Calculated properties

According to r²SCAN+rVV10, monoclinic YO2H has a net spin moment of 0.00 μ_B/atom.
At the r²SCAN+rVV10 level, tetragonal Be2BaN2 [#140] shows a theoretical electronic band gap of 1.57 eV.
At the DFT code (LDA) level, a dilute solid solution of iron in aluminum held at 520 °C and +1 GPa (remark: positive pressure is hydrostatic tension) shows an energy barrier for exchange of 1.62 eV, a frequency prefactor of 3.19 THz, an activation energy Q for solute diffusion of 2.32 eV and a log10 solute diff. coeff. (cm2/s) of -16.61.
At the DFT-r2SCAN level, the (001) tetragonal PtMg2 surface [#139] shows a workfunction of 3.03 eV.
According to DFT-r2SCAN, tetragonal Pt3U [#139] has a ρ of 19.08 g cm⁻³, a signed distance to the hull of all other phases (positive above) of 78 meV per atom, a cohesive energy (E_coh) of 6.43 eV atom⁻¹ and a N(EF) of 0.69 per eV per atom. In experiments on Pt3U (DO19 type, P63/mmc), the density is 19.43 g/cm³ (X-ray density, X-ray diffraction).
According to DFT-r2SCAN, the (11-23) rhombohedral Al3Li2SbO8 surface [#166] (remark: may be polar) has a surface energy of 1.81 J/m^2.
At the DFT-r2SCAN level, tetragonal AlInS3 [#141] shows a volume of 21.4 Å3/atom.
At the DFT-r2SCAN level, tetragonal EuHBr [#129] shows a largest atom-resolved magnetic moment of 6.73 μ_B, a net magnetization of 1.31 T and a magnetic energy difference ΔE = E_other − EFM (lowest-energy other order) of 2 meV per magnetic atom.
At the HSE06+D3 level, triclinic Nb2TeO12Se2 [#2] (no spin) shows a theoretical electronic band gap of 4.27 eV.
According to DFT-r2SCAN, CaSbAsO6 [P312] has a net spin moment of 0.00 μ_B/atom.
At the DFT-PBE level, LaZrSn [P4/nmm] shows an E_form of -0.56 eV atom⁻¹.
At the DFT-r2SCAN level, Li2SrCaN2 [P21/m] shows a ρ of 3.07 g cm⁻³, a signed distance to the hull of all other phases (positive above) of 5 meV per atom and a cohesive energy (E_coh) of 3.46 eV atom⁻¹.
According to PBE surface energies in the Wulff construction, PtIn2 (C1) at In richness 0.8 has a {100} area fraction of 0.738 %.
At the r²SCAN+rVV10 level, the (001) tetragonal Sn3NiK surface [#107] (no spin) shows a surface energy of 0.71 J/m^2.
At the VASP (PBE, k-mesh) level, NV⁻ in 3C-SiC with cap Ge+Ge+Ge shows a ZPL position of 0.8135 eV, a spontaneous emission lifetime of 157 ns and a z component of the Stark dipole of 1.63 D.
According to DFT-r2SCAN, alpha-WB [I41/amd] has an E_form of -0.38 eV atom⁻¹. In experiments on it, the formation enthalpy is -71.1 kJ/mol (tetragonal, 298 K).